Calculated properties

monoclinic AlLaTe2 [Pm] (under uniaxial strain of -1.2% in the [001] direction) was studied in DFT-LDA (remark: without LO-TO splitting), where its top zone-centre optical mode equals 289 1/cm. tetragonal SSeSnSr [P4/mmm] (at the lattice parameters of SrPbSSe) was studied in r2SCAN meta-GGA (remark: without LO-TO splitting), where its top zone-centre optical mode equals 201 1/cm.